DFT results

Compound & Method & Remark & Electron barrier [eV] & Hole barrier [eV] \\
\hline
NbN(10-10) [P-6m2] on a CaO(100) [Fm-3m] substrate, fit 2 & r²SCAN+rVV10 with HSE06 band edges & this method failed a lab check: a barrier's change between two metals on one substrate & 4.51 & 0.806 \\